bare Cu(111), C atom (bonded to 3 H and O; one of 3 alike) of intact adsorbed Si(nPr)(OMe)3, coverage 0.67 per nm²
functional: RPBE ΔSCF on r2SCAN+rVV10 geometries
remark: its lab check passed, but had no case like this
C 1s core-level binding energy (CLBE, Fermi-level reference, aligned to one measured peak): 286.53 eV

H-H bond scission in adsorbed H2 to give 2 H* on Mo(321) precovered by 16.2 Si nm⁻², supercell area of 1.11 nm²
functional: RPBE//rev-vdW-DF2
remark: not checked against measurements
ΔE_rxn (species adsorbed separately): -0.19 eV

hydroxyl-terminated α-Al2O3(0001) (15.3 μ-OH/nm²), band of the bend of OH bonded to two Al (mixed with the rock of CH3 bonded to Si; the 3rd highest in wavenumber of 3 such; 2 modes per cell) at the reacting site after the step O-H* + SiMe3Cl → O-SiMe3* + HCl, 1.4 nm² surface cell
functional: HSE06-D3(BJ)
remark: not checked against measurements; the product may have lower forms
surface-normal component of the infrared intensity per cell: 6.3 km/mol

ion-pair production in the gas phase (e + IrClBr3 → IrBr3⁺ + Cl⁻ + e)
functional: CCSD(T)//ωB97X-D3(BJ)
remark: not checked against measurements; a ground state's spin is unsure
thermochemical threshold E_th(0 K): 7.82 eV

gas-phase ligand exchange between NbI5 and AlH(CH3)2 to form NbHI4 and Al(CH3)2I
functional: ωB97X-D3(BJ)
length of the new niobium–hydrogen bond in the first reaction product: 1.69 Å
MBO(Nb–H) for the new bond in the first product: 0.92
first product's Hirshfeld charge on niobium: 0.45 e
r(Al–I) for the bond formed in the second product: 2.47 Å
second-product Mayer bond order for the newly created Al–I bond: 1.13
partial atomic charge of aluminum in the second product (Hirshfeld method): 0.53 e

TiN(111), with a full layer of NH in the places of the next N, band of the bend of NH bonded to three Ti (mixed with the skeletal bend at NH bonded to three Ti; the 3rd highest in wavenumber of 3 such; 17 modes per cell), 0.9 nm² surface cell
functional: r2SCAN+rVV10
remark: such values missed their lab check in r2SCAN+rVV10; an idealized termination
harmonic wavenumber of the lowest mode in the band: 470 cm⁻¹
position of the band's highest-lying mode in the harmonic approximation: 525 cm⁻¹

AlN (P63mc), ordered alloy with Cd substituting for 1 of 8 Al atoms, hexagonal wurtzite, P3m1-symmetric Al7CdN8 cell with no net charge, stretched along [0001], free of lateral and shear stress
functional: RPBE
remark: not checked against measurements; earlier instabilities weren't tested
ideal tensile strength (first maximum of the true stress): 27.7 GPa
engineering strain at the peak of the tensile stress–strain curve: 12.5 %
Δσ_ideal/σ_ideal(pure host): -22.1 %

gas-phase reaction CrCl → Cr + Cl
functional: r2SCAN-D4//PBE0-D3(BJ)
bond dissociation enthalpy, ΔH_298: 376.2 kJ mol⁻¹

protolytic equilibrium [MoO2(C2H4NO2)(C2H5NO2)(OH)] ⇌ [MoO3(C2H4NO2)(C2H5NO2)]⁻ + H⁺ in aqueous medium, ligand, in any protonation state: glycinate
functional: LC-ωPBE-D3(BJ)/SMD//B3LYP-D4 with no outer waters and a literature proton hydration energy
remark: the same calculation in ωB97M-V/SMD missed its lab check; the method's mean absolute error on like measurements is 4.1 log units
acid dissociation exponent at 25 °C: 7.8

SiO2 glass with six Si atoms per OH group (represented by Si36O75H6), one H2O molecule, bottleneck of one cell, d(center–nearest atom) = 2.34 Å in the unperturbed host, guest–host d_min = 2.34 Å for H···O
functional: r2SCAN on r2SCAN+rVV10 geometries
remark: not checked against measurements; the glass is a bond-switching model; a lower path may be missing
activation energy of permeability (peak of the lowest-barrier path across the glass, gas-phase reference): -0.06 eV
diffusion activation energy E_D (maximum along the most favourable pathway through the glass, measured from the most stable site): 0.56 eV

bixbyite In2O3 (Ia-3), N on O's site next to N on O's site, in its lowest form at each charge
functional: HSE
remark: the supercell may bias an open shell's anisotropy; not checked against measurements
P_min (q = +3, E_F at VBM), lowest principal value of the elastic dipole tensor P_ij (P > 0 for expansion): 11.3 eV
intermediate principal double-force moment of the defect (elastic dipole, positive = expansive), charge +3, Fermi level at the top of the valence band: 16.4 eV
maximum eigenvalue of the elastic dipole tensor P_ij for q = +3 and E_F = E_VBM (positive = expansive): 18.2 eV

the reaction cyclo[C(CHCH)CHCHCHCH]* → cyclo[C(CHC)CHCHCHCH]* + H* on Ru(0001)
functional: optB88-vdW//rev-vdW-DF2
remark: the same calculation in rev-vdW-DF2 missed its lab check
barrier height from the adsorbed reactant to the transition state: 0.40 eV

H3O⁺-mediated Si–N hydrolysis in the SiN_x cluster model Si(OH)3-NHSiH3 in aqueous acid, 3 additional explicit waters, etchant concentration 1 mol/L, associative mechanism, alternative to the lowest-energy path located
functional: LC-ωPBE-D3(BJ)/SMD//B3LYP-D4
remark: this method missed its lab check; ωB97M-V's Si-N barriers are far below those from measured etch rates
Gibbs free energy of activation ΔG‡ at 25 °C for the greatest climb from the reactants or any previously reached minimum: 49.2 kJ mol⁻¹

Si36N22C28H54 model of a-SiCN:H at 39 at% H, reaction Si-N + HCl → Si-Cl + H-N of one molecule with one Si-N bond, at one 1.77 Å bond picked for a low transition state, with the attacked Si bonded to 1 H, 1 N and 2 C, and the leaving N to 1 H and 2 Si at angles of 114° and 121° to the bond
functional: r2SCAN+rVV10
remark: barely checked against measurements; the glass is a bond-switching model; probably about 0.2 eV too low, to judge by coupled cluster on molecules; the highest of 2 saddles; a higher saddle may lie on the way
barrier height ΔE‡ relative to the infinitely separated molecule and glass: -0.16 eV
barrier to reaction from the molecule's energetically most favourable state beside the bond: 0.24 eV

a free-standing (101) film of 5 cation layers cut from tetragonal (P42/nmc) HfO2, indexed on a 3.6 × 3.6 × 5.2 Å cell, with 3 HCl taken up on each face per 45 Å² cell
functional: r2SCAN on r2SCAN+rVV10 geometries
remark: not checked against measurements
energy of the parent bulk crystal relative to the bulk monoclinic (P21/c) phase: 147.5 meV per cation

the gas-phase reaction LaCp2(SMe) → LaCp2 + SMe
functional: PBE0-D3(BJ)
remark: not checked against measurements
bond dissociation enthalpy, ΔH_298: 353.0 kJ mol⁻¹
entropy of reaction, ΔS_rxn (T = 298 K, P = 1 bar): 143 J/(mol K)

Co(CO)3* → Co(CO)2* + CO* on Co/Si-terminated CoSi2(110)
functional: rev-vdW-DF2
remark: this method missed its lab check
barrier height from the adsorbed reactant to the transition state: 0.31 eV

H-terminated Si(001)-(2×1) except at the reaction site, reaction SiCl4(g) → SiCl3* + Cl* (dissociative adsorption) at the two atoms of one dimer (bare Si and bare Si), 2.36 nm² supercell
functional: RPBE//r2SCAN+rVV10
remark: r2SCAN+rVV10 missed its lab check on barriers
E_a from the adsorbed state: 0.47 eV
ΔE‡ measured from the infinitely separated reactants: 0.67 eV
activation energy of the reverse reaction: 2.21 eV
effective energy barrier (largest climb from any state to any later state on the path): 0.67 eV

clean GaN(0001) with a 2×2 Ga-adatom reconstruction, reaction SiH4(g) → SiH3* + H* (dissociative adsorption; SiH3 goes to the Ga adatom and H to the Ga rest atom) at an adatom and the nearest rest atom (bare Ga and bare Ga), 1.05 nm² supercell
functional: RPBE//r2SCAN+rVV10
remark: r2SCAN+rVV10 missed its lab check on barriers; other bonds change too; the product isn't quite the equation's
activation energy of the reverse reaction: 0.98 eV

amorphous InGaZnO4 (a-InGaZnO4), O atom (of a hydroxyl; neighbours Zn at 1.94 Å (which has 4 O), In at 2.09 Å (5 O); H at 0.972 Å; 0.97 Å from the defect) at interstitial H (charge +1; as a hydroxyl; nearest metals In at 2.6 Å, Ga at 2.7 Å, Zn at 2.7 Å, Zn at 2.8 Å and Ga at 3.0 Å), 1 eV broadening, energies calibrated against the measured ZnO peak
functional: LAK with a full core hole on r2SCAN geometries
remark: such values missed their lab check; a learned potential made the glass
E_onset (O K-edge, σ = 0.25 Mb): 533.14 eV
centroid energy of the O K-edge absorption spectrum between 528 and 548 eV: 539.47 eV
position of the only O K-edge absorption peak: 535.9 eV

orthorhombic Sc4NCl6 (Pbam), at the r2SCAN equilibrium geometry, lattice constants ordered c < a < b
functional: LAK
areal ballistic conductance for transport normal to the (111) plane: 0.289 ×10¹⁵ S/m²

dissociative electron attachment to gas-phase BH(OH)2 yielding B(OH)2⁻ + H
functional: r2SCAN-D4//ωB97X-D3(BJ)
remark: not checked against measurements
thermochemical threshold E_th(0 K): 4.01 eV

amorphous SiO2 surface with 4.1 OH groups per nm², band of the antisymmetric deformation of CH3 bonded to O (4 modes per cell) at the reacting site after the step O-H* + SiPh(OMe)3 → O-SiPh(OMe)2* + MeOH, 1.5 nm² surface cell
functional: rev-vdW-DF2
remark: not checked against measurements; one small patch, and a learned potential made the glass; the product may have lower forms
surface-normal component of the infrared intensity per cell: 7.3 km/mol

cubic Al (Fm-3m), (111) cleavage through a layer of substitutional Au on Al sites, 3.63 Au atoms/nm² (1 per 4 primitive surface cells), charge-neutral supercell, cleaved between atomic layers 2.30 Å apart
functional: r²SCAN
remark: not checked against measurements
Griffith work of fracture after relaxation (both fracture surfaces together): 1.729 J m⁻²